cubic gallium arsenide, N–Ga complex (NAs–GaAs), charge -1, spin 1/2, about C1 symmetry, nucleus: Ga with 1 N at 2.07 Å, 1 Ga at 2.43 Å and 2 As at 2.56 to 2.59 Å, 2.43 Å from the atom with the most spin
functional: r²SCAN on HSE06 geometries
net spin on the atom (in its Voronoi cell): 0.030 electrons

(Mg, Mo)-codoped AlN in the rocksalt structure (37.5% and 12.5% of cation sites, respectively), σ = 0, single SQS configuration, Al$_{24}$Mg$_{18}$Mo$_6$N$_{48}$
functional: r²SCAN+rVV10
remark: this method missed its lab check; an electronic state is unsure; a structure has almost no gap, so the k-mesh may be too coarse
energy relative to the wurtzite phase: -7.0 meV per formula unit

In-Ga-O in the amorphous phase (In:Ga at. ratio 2:1), In atom (bonded to 6 O at 2.08 to 2.36 Å) (the lower in coupling of 2 such), no defects, quench #4
functional: HSE06 on r²SCAN geometries
remark: such values missed their lab check, which had only other elements; a learned potential made the glass
quadrupole coupling C_Q of ¹¹⁵In: -169 MHz

a-HfO$_2$ (6.7 OH/nm²), surface Hf atom (bonded to 6 O, and to C of the adsorbate; 3.8 Å below the adsorbate-free surface's top heavy atom) beside intact adsorbed CF2, areal coverage of 0.84 per square nanometer
functional: r²SCAN+rVV10
remark: one small patch, and a learned potential made the glass; partly dissociated, with a bond stretched by over 18%; at best metastable, as a reacted form is lower; a bond of the surface opens
shortest bond length Hf-O: 2.08 Å
longest bond length Hf-O: 2.28 Å
bond length Hf-C (to the adsorbate): 2.34 Å

4H-silicon carbide, Cl–As complex (ClC–AsSi), lowest-energy configuration for each charge state
functional: DD-r²SCAN
remark: not checked against measurements
transition level above valence band (+1/0): 2.66 eV
pressure coefficient of the transition level's height above the valence band (+1/0): 6 meV/GPa
pressure coefficient of the transition level's depth below the conduction band (+1/0): -3 meV/GPa

a-InGaZnO$_4$ cooled at a rate of 3 × 10¹² K/s, 14 O atoms (those within 4 Å of the defect) at interstitial H (charge -1; as H on metal; nearest metals In at 1.8 Å, Zn at 2.5 Å, Ga at 2.9 Å, In at 3.1 Å and Ga at 3.1 Å)
functional: r2SCAN meta-GGA
remark: not checked against measurements; a learned potential made the glass; usually not the lowest form at this charge; includes a lasting rearrangement of the glass; without the cell's charged background, about 0.2 eV higher per unit of positive charge
mean initial-state O 1s binding-energy shift (relative to the same atoms without the defect): -0.21 eV

B4 zinc oxide, Li–Al complex (LiZn–AlZn), Cs geometry, charge q = 0
functional: r2SCAN meta-GGA
mean distance from Al to 4 O neighbours (for the defect's Al): 1.790 Å
mean distance from Li to 3 O neighbours (for the defect's Li): 1.951 Å
net spin moment: 0 μB

reaction Ir(hfac)(CO)* → Ir(hfac)* + CO* on Ir(100), hfac: hexafluoroacetylacetonate
functional: harmonic transition-state theory on RPBE//rev-vdW-DF2
remark: a bond is so stretched that an adsorbate may be little more than its pieces; the barrier may be far too high, as the path may not begin at the reactant's lowest pose
log10 of the forward rate constant in s⁻¹ (200 °C): 8.1
log10 of the forward rate constant in s⁻¹ (300 °C): 8.9
log10 of the forward rate constant in s⁻¹ (400 °C): 9.4

In-Zn-O in the amorphous phase (In:Zn at. ratio 2:1), In atom (bonded to 5 O; 3.28 Å from the defect) at interstitial H (charge -1; as H on metal; nearest metals Zn at 1.9 Å, In at 2.0 Å, Zn at 2.1 Å, Zn at 2.8 Å and In at 3.3 Å)
functional: LAK on r²SCAN geometries
remark: such values missed their lab check, which had only other elements; a learned potential made the glass; usually not the lowest form at this charge
quadrupole coupling C_Q of ¹¹⁵In: -125 MHz

Al3Hf (I4/mmm), free-standing 1.41 nm thick (112) film, D022 structure, 6 atomic layers, 300 K, current along [11-1]
functional: r2SCAN meta-GGA
remark: not checked against measurements
ballistic conductance per width: 6.44 G₀/nm
ballistic conductance per cross-sectional area: 0.354 ×10¹⁵ S/m²
ratio to the bulk's ballistic conductance per area: 0.730
ratio to the bulk's conductivity (at the same constant relaxation time): 0.430

near-interface Si dangling bond backed by three O, SiO$_2$ on Si(110), 4.3 Å into the amorphous SiO2 from interface 2, total charge 0, reaction: Si• + H2O → Si-OH + H
functional: HSE06 hybrid DFT
remark: one path at one site in one model; an end point may not be fully relaxed; the climb out of an intermediate well exceeds this barrier; more than one step, with one saddle converged; not checked against measurements
reverse barrier: 0.67 eV

CuCl (110) surface, reaction Cu(hfac)* → Cu vacancy + Cu(hfac)(g) at a top Cu atom (originally bonded to 3 Cl), A = 1.60 nm² per surface cell
functional: RPBE//r²SCAN+rVV10
remark: not checked against measurements; the whole slab distorted, so it may not be the real surface
desorption energy of the etch product: 0.29 eV

gas-phase ligand exchange Pt(MeCp)(CH3)3 + AlH(CH3)2 → PtH(MeCp)(CH3)2 + Al(CH3)3
functional: ωB97X-D3(BJ)
reaction entropy at 298 K and 1 bar: 5.4 J/(mol K)

CH3 adsorbed on Ru(10-15) precovered with 1.8 PhEt per nm², 1.69 nm² cell, PhEt: ethylbenzene
functional: optB88-vdW//rev-vdW-DF2
remark: the same calculation in rev-vdW-DF2 missed its lab check on clean surfaces
adsorption energy (negative if bound): -2.32 eV

five-coordinate site of α-AlF$_3$(01$\bar{1}$2), ligand transfer F* + Al(C2H5)3 → C2H5* + AlF(C2H5)2, which hands C2H5 to a top Al atom (originally bonded to 5 F), A = 1.92 nm² per surface cell
functional: r²SCAN+rVV10
remark: not checked against measurements; the product has a lower form
reaction energy (from the separated reactants to the separated products): 0.99 eV
desorption energy of the gaseous product: 2.45 eV

Ga-Zn-O in the amorphous phase (Ga:Zn at. ratio 5:1), H atom (no metal; nearest O at 2.31 and 2.46 Å) with the most spin in its sphere at an O vacancy with two H 3.8 and 4.0 Å away (charge +1; as unbonded H and H on metal; the missing O was bonded to 3 Ga; the metals nearest to the vacant site are Ga at 1.7 Å, Ga at 2.1 Å, Ga at 2.5 Å, Ga at 3.0 Å and Ga at 3.4 Å)
functional: r2SCAN meta-GGA
remark: a learned potential made the glass; this form is never the stable one in HSE06
isotropic ¹H hyperfine coupling: 1272 MHz
principal ¹H hyperfine value (smallest in size): 1267 MHz
principal ¹H hyperfine value (middle in size): 1273 MHz
principal ¹H hyperfine value (largest in size): 1276 MHz

MoO$_2$Br$_2$ adsorbed on Si-terminated tetragonal MoSi$_2$(112) precovered with 4.0 N(CH$_3$)$_2$ per nm², lateral cell area: 1.24 nm²
functional: r²SCAN+rVV10//rev-vdW-DF2
remark: the same calculation in rev-vdW-DF2 missed its lab check on clean surfaces; the surface itself rearranges
adsorption energy (negative if bound): -3.19 eV

amorphous In-Zn oxide (In:Zn = 1:1), mean spectrum of 56 random O atoms, defect-free, 1 eV broadening, energy scale calibrated to ZnO's measured peak
functional: r²SCAN with a full core hole
remark: such values missed their lab check; a learned potential made the glass
onset of the O K-edge absorption (where the cross-section reaches 0.25 Mb): 531.57 eV
centroid of the O K-edge absorption (over 528 to 548 eV): 538.31 eV
peak energy of the O K-edge absorption (1st of 2 peaks): 533.7 eV
peak energy of the O K-edge absorption (2nd of 2 peaks): 537.4 eV

the reaction CH3CH(CH2)CH3* → CH3C(CH2)CH3* + H* on Al-terminated θ-CuAl2(001) precovered with 2.7 (Cp) per nm², 1.83 nm² cell
functional: optB88-vdW//rev-vdW-DF2
remark: not checked against measurements; the layer rearranges into a higher form than its reference, and a lower one may exist
reaction energy (each species adsorbed separately): -0.08 eV

non-crystalline Al$_3$O$_3$N, reaction Al-O + H2 → Al-H + H-O of one molecule with one Al-O bond, search over bonds of this kind, lowest result
functional: r²SCAN+rVV10
remark: this method missed its lab check on reaction energies; a learned potential made the glass; the search is unsure in glasses with a metal; the attacked bond doesn't fully break
reaction energy (from the free gas and the empty glass, negative if favourable): 0.27 eV

antipolar orthorhombic (Pbca) ZrO2 with Y on 12.5% of the cation sites and compensating vacancies on 3.12% of the O sites, clamped to the polar phase's (001) plane at +2% biaxial strain, in its own lowest orientation, one quasi-random Zr28Y4O62 cell
functional: DFT (PBEsol)
remark: not checked against measurements; a more distorted form of the stress-free polar phase is lower
energy relative to the polar Pca21 film: -26.1 meV per formula unit

an O vacancy with added H and F near the interface of amorphous SiO2 on amorphous InGaZnO4, 2.2 Å into the amorphous InGaZnO4 from interface 1
functional: HSE06 hybrid DFT
remark: one site in one model; not checked against measurements
binding energy (positive if bound) relative to a free H atom and a free F atom (Fermi level at the CBM of amorphous InGaZnO4): 7.96 eV

trigonal Ni$_2$Al$_3$ (No. 164), Si diffusing by the vacancy mechanism, at a Ni lattice site with a paired Ni vacancy, rich limits bounded by the pure elements or by spontaneously forming vacancies, no competing compounds included
functional: optB86b-vdW on r²SCAN geometries
remark: the same calculation in r2SCAN missed its lab check; the whole cell distorts, so it may depend on the cell's size; an upper bound; diffusion in real samples may be far faster
activation energy of diffusion with equilibrium vacancies (Ni-rich): 4.42 eV
activation energy of diffusion with equilibrium vacancies (Al-rich): 2.87 eV

the reaction CH3CH(CH3)OH* → CH3C(CH3)OH* + H* on Mo(110) precovered with 3.6 PF3 per nm², 1.12 nm² cell
functional: optB88-vdW//rev-vdW-DF2
remark: the same calculation in rev-vdW-DF2 missed its lab check on clean surfaces' barriers
activation barrier from the adsorbed reactant: 1.11 eV
energy of the transition state less that on the clean surface, both relative to the gas: -0.30 eV